Calculated properties

GGA-PBEsol predicts that IrNaSe₂ in No. 164 has a θD^el of 255.2 K.
HSE predicts that Ag₅Pb in No. 155 has a ΔEf of 0.03 eV/atom.
SCAN+rVV10 predicts that Hf4ZnAlO2 in P-6m2 (remark: doubtful: it includes the strain energy of another functional's geometry) has a ΔEf of -1.38 eV/atom.
GGA-PBEsol gives GaSc₂Zn in No. 123 a N(E) within ~0.2 eV of EF of 0.681 states/eV per atom, an avg. Fermi velocity vF of 3.420 10⁵ m/s, a G_Hill of 48.13 GPa, a Young's modulus E in the Hill approximation of 121.6 GPa, an elastic constant C11 of 174.7 GPa and an elastic constant C12 of 11.14 GPa.
SevenNet-l3i5 (machine-learned potential) predicts that KAgMgS2 in P2/c has a min. optical phonon freq. at Γ (imag. as negative) of 39.74 cm⁻¹.
SevenNet-l3i5 (machine-learned potential) gives Mo₄NbTa in No. 65 a min. optical phonon freq. at Γ (imag. as negative) of 120.7 cm⁻¹.
PET-OMat-S (machine-learned potential) gives MgCaAuAg in F-43m (remark: without LO-TO splitting) a maximum zone-center phonon frequency (no LO-TO splitting) of 208 cm⁻¹.
r²SCAN predicts that KLaO₂ in No. 160 has a volumetric mass density of 4.629 g/cm3, a nearest-neighbor distance averaged over all atoms of 2.546 Å, an a-axis lattice constant of 3.685 Å, a length of lattice vector c of 19.22 Å and a mean bond length between the La site and its 6 nearest neighbours of 2.453 Å. When KLaO2 (α-NaFeO2 type, R-3m) is measured, the density is 4.68 g/cm³ (powder, directly measured, not X-ray density).
GGA-PBEsol gives IInO₆Sr in No. 149 (in the RaInO₆I lattice) (remark: without LO-TO splitting) a maximum zone-center phonon frequency (no LO-TO splitting) of 634 cm⁻¹.
r²SCAN+D4 gives Ba₄O₅Sr in No. 87 (under +2.25% shear between [110] and [001]) an E_strained − E_unstrained of 1.182 meV per atom and a shear stress σs of 0.829 GPa.
GGA-PBEsol gives Ge₆SiSn₃ in No. 160 a min. optical phonon freq. at Γ (imag. as negative) of 32.85 cm⁻¹.
HSE gives Mo₄W in No. 12 a ΔEf of 0.01 eV/atom.
r²SCAN gives Cu₄MgP₂ in No. 136 (ε_biax = -2.4% in the (001) plane) a min. optical phonon freq. at Γ (imag. as negative) of 75.72 cm⁻¹.
GGA-PBEsol predicts that Be₂Se₄TeZn₃ in No. 160 has a bulk modulus K of 66 GPa.
GGA-PBEsol predicts that AlNb₅ in No. 65 has a N(E) within ~0.2 eV of EF of 0.882 states/eV per atom, a G_Hill of 52.50 GPa, a Young's modulus E in the Hill approximation of 142.9 GPa, an unscreened plasma energy averaged over polarisation directions of 4.724 eV, a mean ρ0 × λ over crystal directions of 9.543 10⁻¹⁶ Ω m² and a Poisson's ratio (Hill) of 0.361.
GGA-PBEsol predicts that Ni₂GeO₄ (nickel germanate) in No. 227 ((001) in-plane biaxial strain of +2%, no out-of-plane cell relaxation) has a min. optical phonon freq. at Γ (imag. as negative) of 148.6 cm⁻¹.